{"compound": "TiPt2NiSi4", "space_group": "Pm", "method": "PBE", "density of states within about 0.2 eV of the Fermi level [states/eV per atom]": 0.578}